Calculated properties

Within r2SCAN+rVV10, Sr2InSb2F (P42/mcm) is found to have a ΔE_f of -1.62 eV per atom.
GdAgHg₂₂Cd₈S₃₂ (P4̄2m) was studied in r2SCAN+rVV10, where its volume equals 25.6 Å³ per atom.
Within HSE06, OsSbP (P2₁/c) is found to have a volume of 17.7 Å³ per atom.
Within r2SCAN+U, cobalt pyrophosphate (P2₁/c) is found to have a density of 4.09 g/cc and a decomposition energy (negative if stable) of -15 meV atom⁻¹.
The (01-1) surface of PbGe51 (P1) was studied in r2SCAN, where its surface energy σ equals 0.99 J/m^2.
SnB₃O₆ (Pa3̄) was studied in r2SCAN, where its magnetization M equals 0.00 μ_B/atom.
a (101)-oriented ZnBeScAlO₅ surface (Pc) was studied in r2SCAN, where its surface energy σ equals 1.33 J/m^2.
a (110)-oriented Pd₂CuAl surface (Fm3̄m) was studied in r2SCAN, where its workfunction equals 4.80 eV.
ZrTiGe (P4/nmm) was studied in r2SCAN, where its site magnetic moment (max.) equals 0.71 Bohr magnetons, its μ_0M_s equals 0.00 T, its absolute spin polarisation at the Fermi level equals 0.00 % and its energy by which FM order is favored over the best competing order equals -6 meV per magnetic atom.
Na₃Zn₄InF₁₂ (Pm) was studied in HSE06, where its theoretical E_g (direct) equals 4.50 eV and its theoretical E_gap with SO coupling equals 3.73 eV.
Within r2SCAN, Ba₃Pt₇Au₈ (P6̄2m) is found to have a ΔE_f of -0.55 eV per atom.
MnNi₃Sn₂ (P3̄m1) was studied in r2SCAN, where its modulus of elasticity in shear equals 48 GPa and its modulus of elasticity in tension equals 128 GPa.
α-lanthanum metaborate was studied in HSE06, where its theoretical E_g (direct) equals 7.41 eV and its theoretical E_gap with SO coupling equals 7.42 eV.
Sr₈Ti₇O₂₀(O₂)₂ (Cmce) was studied in r2SCAN+U, where its density equals 5.03 g/cc and its decomposition energy (negative if stable) equals 52 meV atom⁻¹.
Within r2SCAN+rVV10, Cs₃GeTe₃ (C2/c) is found to have a bulk modulus of 13 GPa.
silver hexafluorotantalate (P4₂/mcm) was studied in HSE06, where its theoretical E_g (direct) equals 5.56 eV and its theoretical E_gap with SO coupling equals 5.40 eV.